Simulation summary

Crystal; Space group; Case; Theory; Remark; Surface formation energy [J m-2]
TiZn16Ge15As8P24; P1; (1-10) surface; r²SCAN; -; 0.87
ZnZrN2; I41/amd; (001) surface; r²SCAN; -; 1.04
Li2PbGeO4; I-42m; (112) surface; r2SCAN+rVV10; -; 0.89
WC-type ZrS; -; (20-21) surface plane; r²SCAN; -; 1.74
Al1 Mg2 Tm3; P-3m1; (10-11) surface plane; r²SCAN; -; 1.18
Au1 Bi2 Ni1; P-3m1; (11-20) surface plane, nonmagnetic calculation; r²SCAN; -; 0.65
Bi1 Zr5; Cmmm; (010) surface plane; r²SCAN; -; 1.13
Cu9 La1 Mg2; P63/mmc; (10-10) surface plane; r²SCAN; -; 1.28
Al1 Ir3; Imm2; (001) surface plane; r²SCAN; -; 2.17
ScMnPt2; I4/mmm; (213) surface; r²SCAN; -; 1.60
La3ZrO; Pm-3m; (110) surface; PBEsol; perhaps lowered by a distortion; 1.12
Ti3N2; R-3c; (10-14) surface; r2SCAN+rVV10; -; 2.77
Hg7 In32 Se24 Tc1; P1; (010) surface plane; r2SCAN+rVV10; -; 0.42
chalcopyrite BeSnAs2; I-42d; (110) surface plane; r2SCAN+rVV10; -; 0.97
Te17Se12; P1; (01-1) surface; r2SCAN+rVV10; may be polar; 0.20
Ir1 Ti1 Zn1; P63/mmc; (11-24) surface plane; r²SCAN; -; 1.73
F6 Hf1 In2; P-3m1; (01-12) surface plane; r²SCAN; perhaps lowered by a distortion; 0.13
Ge3 Sc1; Cmcm; (010) surface plane; r2SCAN+rVV10; -; 1.26
Hf24 Li1 Si15; Imm2; (110) surface plane; r²SCAN; -; 2.11
TaVCo; Amm2; (100) surface; r²SCAN; -; 2.91
beta-Mn-type Mo3Re2C; -; (210) surface plane; r²SCAN; -; 2.92
In2S5; C2/m; (110) surface; r2SCAN+rVV10; perhaps lowered by a distortion; 0.23
Fe4 Hf1 Mn1; F-43m; (111) surface plane; r²SCAN; -; 2.28
P1 Se2 Zr2; P63mc; (0001) surface plane; r2SCAN+D4; -; 0.13
Ag1 Ga1 Hg2 Te4; I-42m; (101) surface plane; r2SCAN+rVV10; perhaps lowered by a distortion; 0.34
Ag2BeSiS4; I-4; (100) surface; r2SCAN+rVV10; -; 0.77
Be1 Ge1 P2; I-42d; (211) surface plane; r2SCAN+rVV10; -; 1.38
ScZr2Sb; P42/mmc; (100) surface; r²SCAN; -; 1.36
Ca1 O32 Si8 Zn15; P1; (121) surface plane; r²SCAN; -; 0.79
Mg4Cd12Te15Se; R3m; (02-21) surface; r²SCAN; -; 0.45
Al10 Co1 Rh3; P63/mmc; (11-20) surface plane, nonmagnetic calculation; r²SCAN; -; 1.61
Al1 B2 Bi1 O6; C2; (10-1) surface plane; r²SCAN; -; 0.89